Computed values

When a pair made of substitutional C on the O site and substitutional Mg on the Hf site in m-hafnium dioxide (charge 0, spin 1, on the O site with 3 Hf at a mean 2.08 Å, about C1 symmetry, nucleus: O with 3 Hf at 2.02 to 2.11 Å, 2.73 Å from the atom with the most spin) is calculated with r²SCAN on HSE06 geometries (remark: the ground state is unsure), the spin-up minus spin-down electron count in the atom's Voronoi cell is 0.044 electrons.